Simulation summary

crystal & case & functional & remark & surface density that minimises the energy per adsorbed molecule (3.64, 4.55 and 5.21 compared) [molecules/nm²] \\
\hline
clean Cu(111) single-crystal surface & ordered monolayer of the amine C8H19N (R-NH2 → RNH2*, R = octyl) & rev-vdW-DF2 & this kind of calculation missed its lab check; at one density or more, not every molecule is bonded to the surface & 3.64 \\